Calculated properties

crystal, symmetry, system, functional, result, observed
Ca2MgRh4Ge3, P-4m2, -, r2SCAN, imaginary part of the dielectric constant due to interband transitions at 3 eV 9.4; imaginary part of the dielectric constant due to interband transitions at 5 eV 5.0, -
C₁₀H₁₂Br₄CoN₂, "P-1, triclinic", -, r2SCAN+rVV10, minimum nitrogen–hydrogen bond distance d_min 1.03 Å; minimum hydrogen–carbon bond distance d_min 1.08 Å; minimum cobalt–bromine bond distance d_min 2.39 Å, -
CdGdCsS₃, "Cmcm, orthorhombic", Mössbauer hyperfine parameters of 155Gd, r2SCAN+rVV10, Gd isomer shift relative to the SmPd₃ source 0.52 mm/s; eQV_zz(Gd) 3.45 mm/s; principal EFG component Vzz at the Gd site 7.84 ×10²¹ V/m²; EFG asymmetry (Gd) 0.80, -
Rh₃Y₄, "I-43d, cubic", -, r2SCAN, heat of formation -0.75 eV per atom, -
SnCuP, "P-6m2, hexagonal", -, r2SCAN, electronic density of states at the Fermi level N(EF) 0.23 per eV per atom, -
Co₃MgSi₇, "R-3c, rhombohedral", -, r2SCAN, atomic volume 12.7 Å^3/atom, -
CsAcMnTe3, P21/m, -, r2SCAN+rVV10, atomic volume 42.6 Å^3/atom, -
YCu4Si3, P4/mmm, -, r2SCAN, stiffness matrix element C11 225 GPa; stiffness matrix element C12 58.7 GPa; stiffness matrix element C13 88.3 GPa; stiffness matrix element C33 220 GPa; stiffness matrix element C44 66.5 GPa; stiffness matrix element C66 49.4 GPa, -
NbCaO₄, "P-1, triclinic", -, r2SCAN, electron effective mass me* at 13° from c 1.8 m_e; CB effective mass me* at 26° from the a* direction 2.6 m_e; me* at 30° from the (010) plane normal 7.8 m_e, -
magnesium chromite (MgCr₂O₄), "Cmcm, orthorhombic", -, r2SCAN + SOC, magnetocrystalline anisotropy energy per unit volume 0.12 MJ/m³; anisotropy energy E_ani 0.024 meV per magnetic atom, -
BiCeNSe₂, "P4/nmm, tetragonal", -, HSE06, calculated band gap Eg 0.99 eV, -
Ba2PdRuO6, I4/m, -, HSE06, calculated band gap Eg 0.40 eV, -
Ba2Cu2S3, C2/m, -, r2SCAN+rVV10, average atomic basin volume of barium from Bader analysis 26.9 Å^3; average atomic basin volume of copper from Bader analysis 18.5 Å^3; average atomic basin volume of sulfur from Bader analysis 29.0 Å^3, -
NiPt4Au, P4/mmm, -, r2SCAN, "ħω_p (intraband, unscreened) 6.67 eV; smallest principal Drude plasma energy ħω_p 5.86 eV; localised surface plasmon Q factor (−ε1/ε2) for 633 nm light 0.88; solar absorptance of an opaque sample 25 %; fraction of daylight transmitted by a 10-nm-thick film 23 %; energy width ΔE of the hyperbolic window 0.00 eV", -
Mn₈Sr₁₆O₂₉, "P1, triclinic", -, r2SCAN+U, energy above the hull (EAH) 0.0 meV/atom; density 5.23 g/cm3, -
Y₆P₂Se₃S, "C2/m, monoclinic", -, r2SCAN, volume-normalized absorption cross section of a small nanosphere in water (400–700 nm) 24 μm²/μm³; volume-normalized absorption cross section of a small nanosphere in water (700–1350 nm) 15 μm²/μm³, -
Ce₃LaRb₄Se₈, "R-3m, rhombohedral", -, r2SCAN+rVV10, electron effective mass in the ab plane 13 m_e, -
NaPbMnCl6, C2, -, r2SCAN+U+rVV10, NV (300 K) 2.5e+19 per cm³; valence-band separation Ev1 − Ev2 within the VBM spin channel 0.32 eV; energy distance to the opposite-spin VBM 0.18 eV, -
Sb2CNH3F14, P21/m, -, r2SCAN+rVV10, effective hole mass parallel to a 21 m_e; hole effective mass along the b axis 31 m_e, -
Ga₂AuSc, "Cmcm, orthorhombic", -, r2SCAN, "ħω_p (intraband, unscreened) 4.08 eV; smallest principal Drude plasma energy ħω_p 3.73 eV; lowest volume plasmon energy Ep 14.00 eV; solar absorptance of an opaque sample 43 %; fraction of daylight transmitted by a 10-nm-thick film 18 %; energy width ΔE of the hyperbolic window 0.00 eV", -
AuPd₃Sb₈, "R-3, rhombohedral", -, r2SCAN, R(450 nm) 64 %; R(550 nm) 63 %; R(633 nm) 63 %; R(650 nm) 62 %, -
rhombohedral tetraboron carbide, -, -, r2SCAN shifted to the HSE06 gap, long-wavelength refractive index 2.74; high-frequency dielectric constant ε∞ 7.50; index of refraction at 589 nm 2.90; long-wavelength birefringence 0.306; birefringence at a wavelength of 589 nm 0.353; photon energy at which the direct absorption coefficient reaches 1 μm⁻¹ 2.74 eV, refractive index 3.19 (at 18500 nm)
Ir4Au2B3, Amm2, -, r2SCAN, imaginary part of the dielectric constant due to interband transitions at 0.5 eV 41; imaginary part of the dielectric constant due to interband transitions at 0.75 eV 40; imaginary part of the dielectric constant due to interband transitions at 1 eV 34; imaginary part of the dielectric constant due to interband transitions at 1.25 eV 27; imaginary part of the dielectric constant due to interband transitions at 1.5 eV 22; imaginary part of the dielectric constant due to interband transitions at 2 eV 17, -
Cd₃NaCs₄F₁₂, "Im-3m, cubic", -, r2SCAN, magnetisation μ0M 0.033 T; electron spin polarisation at εF -100 %, -